{"compound": "NiAs-type IrSn", "space_group": "P63/mmc", "system": "-0.8% biaxial strain in the (0001) plane", "method": "DFT-r2SCAN", "calculated bandgap energy [eV]": 0.00}